DFT results

Si(100)-(2×1) with every dimer capped by one OH and one H, the OH groups aligned on one side of the row, O atom (in a molecule with no bond to the surface; bonded to C; accepting an H bond from O) of intact adsorbed acetic acid, areal coverage of 0.85 per square nanometer | PBEsol ΔSCF on r²SCAN+rVV10 geometries (remark: not checked against measurements; at best metastable, as a reacted form is lower) | core-level O 1s binding-energy shift (relative to O bonded to C in gaseous AcOH) -1.61 eV
ZrO2/SiO2/Si(001), mean line of the regular O atoms inside the amorphous SiO2 on the channel's lower face in a stack | r²SCAN ΔSCF on HSE06 geometries (remark: one small model of the interface; includes this model's interface dipole) | core-level O 1s binding-energy shift (relative to the mean line inside the amorphous SiO2 on the channel's upper face) 0.03 eV
a-In–Ga–Zn–O with cation ratio In:Ga:Zn = 3:1:1, hydroxyl's O at interstitial H (charge +1) | HSE06 ΔSCF on r²SCAN geometries (remark: a learned potential made the glass; without the cell's charged background, about 0.2 eV higher per unit of positive charge; some sites include a lasting rearrangement of the glass) | core-level O 1s binding-energy shift (relative to its element's mean in the defect-free film, mean over 16 sites) 1.62 eV | core-level O 1s binding-energy shift (relative to its element's mean in the defect-free film, lowest of 16 sites) 0.59 eV | core-level O 1s binding-energy shift (relative to its element's mean in the defect-free film, highest of 16 sites) 2.05 eV
α-cristobalite SiO2(101) with 4.9 Si-CH3 per nm², O atom (in O2; bonded to O, and to C of the surface) of reacted O2 (turned into CH3O2 (with CH3 from the slab, on Si)), coverage 0.61 per nm² | PBEsol ΔSCF on r²SCAN+rVV10 geometries (remark: not checked against measurements; other products may be lower; less sure, as electrons probably drifted into a level that the hole pulls down) | core-level O 1s binding-energy shift (relative to O bonded to 2 H in gaseous H2O) -1.03 eV